{"compound": "Al15 Au1 Ga4 La5", "space_group": "I4mm, tetragonal", "method": "DFT (r2SCAN)", "dNN(Ga–Al) [Å]": 2.50, "dNN(Au–Al) [Å]": 2.52, "dNN(La–Al) [Å]": 3.26}
{"compound": "Cs3RbK2F6", "space_group": "C2/m", "method": "DFT (r2SCAN)", "5p-projected electron count per Cs site in the occupied bands": 5.9, "band center ε_5p − E_VBM of occupied Cs states [eV]": -5.32, "4p-projected electron count per Rb site in the occupied bands": 6.0, "band center ε_4p − E_VBM of occupied Rb states [eV]": -7.43, "3p-projected electron count per K site in the occupied bands": 6.0, "band center ε_3p − E_VBM of occupied K states [eV]": -10.03}
{"compound": "Zr2MnGe2", "space_group": "P4/mbm", "method": "DFT (r2SCAN)", "4d-projected electron count per Zr site in the occupied bands": 3.2, "centroid of the occupied Zr 4d PDOS (EF = 0) [eV]": -2.18, "3d-projected electron count per Mn site in the occupied bands": 5.6, "centroid of the occupied Mn 3d PDOS (EF = 0) [eV]": -2.66, "4s-projected electron count per Ge site in the occupied bands": 1.3, "centroid of the occupied Ge 4s PDOS (EF = 0) [eV]": -9.37}
{"compound": "Ge2 Pd3 Sr2", "space_group": "C2/m, monoclinic", "method": "DFT (r2SCAN)", "electronic DOS at the Fermi energy [per eV per atom]": 0.22}
{"compound": "CaZnSi", "space_group": "P63/mmc", "method": "DFT (r2SCAN)", "incompressibility [GPa]": 60}
{"compound": "tetragonal La2CoO4", "space_group": "I4/mmm, tetragonal", "method": "r2SCAN+U", "largest magnetic moment from the spin density integrated over an atomic sphere [μ_B]": 2.44, "measured": "La2CoO4 (phase not stated): ordered moment = 2.9 μB (single crystal, for Co, same in both magnetic phases, not corrected for zero-point reduction, neutron diffraction)"}
{"compound": "Y2FeIr3", "space_group": "R-3m", "method": "DFT (r2SCAN)", "incompressibility [GPa]": 178}
{"compound": "SrAu2Si", "space_group": "Cmcm", "method": "DFT (r2SCAN)", "optical dielectric constant (real part, 633 nm)": -0.05, "ε2 at 633 nm": 14}
{"compound": "Cr1 N1 Pt1 Ti2", "space_group": "P4/mmm, tetragonal", "method": "DFT (r2SCAN)", "imaginary dielectric function ε2 (interband only) at 0.5 eV": 32, "imaginary dielectric function ε2 (interband only) at 0.75 eV": 24, "imaginary dielectric function ε2 (interband only) at 1 eV": 30, "imaginary dielectric function ε2 (interband only) at 1.25 eV": 27, "imaginary dielectric function ε2 (interband only) at 1.5 eV": 22, "imaginary dielectric function ε2 (interband only) at 2 eV": 20}
{"compound": "CsNa2NpF6", "space_group": "R3", "method": "hybrid DFT (HSE06)", "theoretical bandgap [eV]": 3.28}
{"compound": "Al1 Cr4 Ni1 S8", "space_group": "F-43m, cubic", "method": "DFT (r2SCAN)", "mean Bader effective charge QB of Ni [e]": 0.63, "mean Bader effective charge QB of Al [e]": 2.34, "mean Bader effective charge QB of Cr [e]": 1.40, "mean Bader effective charge QB of S [e]": -1.07}
{"compound": "Hf2NiIr", "space_group": "P21/m", "method": "DFT (r2SCAN)", "5d-projected electron count per Hf site in the occupied bands": 3.0, "centroid of the occupied Hf 5d PDOS (EF = 0) [eV]": -2.68, "3d-projected electron count per Ni site in the occupied bands": 8.8, "centroid of the occupied Ni 3d PDOS (EF = 0) [eV]": -2.05, "5d-projected electron count per Ir site in the occupied bands": 8.0, "centroid of the occupied Ir 5d PDOS (EF = 0) [eV]": -3.31}
{"compound": "Ca2 Cu2 Sn3", "space_group": "C2/m, monoclinic", "method": "DFT (r2SCAN)", "unscreened plasma frequency [eV]": 4.75, "root-mean-square Fermi velocity [×10⁵ m/s]": 6.40, "resistivity–mean free path product (ρλ) [×10⁻¹⁶ Ω m²]": 15.3, "min. plasma freq. [eV]": 4.07, "maximum plasma frequency [eV]": 5.21, "product of resistivity and electron mean free path along the most favourable axis [×10⁻¹⁶ Ω m²]": 12.3}
{"compound": "C1 La2 Ru2 Si2", "space_group": "C2/m, monoclinic", "method": "DFT (r2SCAN)", "electronic DOS at the Fermi energy [per eV per atom]": 0.38}
{"compound": "Cr1 O8 S2", "space_group": "P1, triclinic", "method": "hybrid DFT (HSE06)", "theoretical minimum direct band gap [eV]": 0.59}
{"compound": "Ga1 La1 Ni1", "space_group": "C2/m, monoclinic", "method": "DFT (r2SCAN)", "imaginary dielectric function ε2 (interband only) at 3 eV": 15, "imaginary dielectric function ε2 (interband only) at 5 eV": 7.2}
{"compound": "Ag2 Au5 Mn1", "space_group": "I4/mmm, tetragonal", "method": "DFT (r2SCAN)", "magnetic moment per atom [μ_B/atom]": 0.00}
{"compound": "Sn2GeTe3", "space_group": "Immm", "method": "hybrid DFT (HSE06)", "theoretical minimum direct band gap [eV]": 0.23, "bandgap calculated with spin–orbit coupling (SOC) [eV]": 0.07, "theoretical Eg^dir (with SOC) [eV]": 0.07}
{"compound": "Sr2Cu3Ge5", "space_group": "Ibam", "method": "DFT (r2SCAN)", "σ_abs/V for a small spherical nanoparticle in water at λ = 400–700 nm [μm²/μm³]": 16, "σ_abs/V for a small spherical nanoparticle in water at λ = 700–1350 nm [μm²/μm³]": 5.9}
{"compound": "Cr5 La4 O15 Sr1", "space_group": "C2/m, monoclinic", "method": "r2SCAN+U", "5d-projected electron count per La site in the occupied bands": 1.1, "centroid of the occupied La 5d PDOS (EF = 0) [eV]": -3.75, "4f-projected electron count per La site in the occupied bands": 0.2, "centroid of the occupied La 4f PDOS (EF = 0) [eV]": -2.66, "3d-projected electron count per Cr site in the occupied bands": 4.1, "centroid of the occupied Cr 3d PDOS (EF = 0) [eV]": -2.70}
{"compound": "Cr6 Ge6 Hf1", "space_group": "Amm2, orthorhombic", "method": "DFT (r2SCAN)", "mean Bader effective charge QB of Hf [e]": 1.57, "mean Bader effective charge QB of Cr [e]": 0.48, "mean Bader effective charge QB of Ge [e]": -0.75}
{"compound": "Ag1 Al3 La2 Pt4", "space_group": "P-4m2, tetragonal", "method": "DFT (r2SCAN)", "spectral width of the hyperbolic regime [eV]": 0.00, "average interband ε₂ between 800 and 2500 nm": 40}
{"compound": "C2H3N3O4SZn", "space_group": "P-1, triclinic", "method": "r2SCAN+rVV10 shifted to the HSE06 gap", "principal refractive index at 589 nm (44° from a)": 1.60, "refractive index at 589 nm at 12° to the c axis": 1.68, "refractive index at 589 nm in a direction 37° from the b axis": 1.73}
{"compound": "Mg3RhZn", "space_group": "Pmmn", "method": "DFT (r2SCAN)", "remark": "metallic, and in good metals electrons carry most of the heat", "B/G": 4.37, "longitudinal wave speed cL [km/s]": 4.42, "transverse elastic wave velocity vt [km/s]": 1.85, "mean sound speed [km/s]": 2.09, "TD [K]": 237, "κ_min [W/m-K]": 0.66}